Simulation summary

Formula, Symmetry, Case, Method, Valence band maximum below the vacuum level [eV]
ScYAlN3(11-20) surface, P3m1, 9.5 Å thin film, PBE, 3.1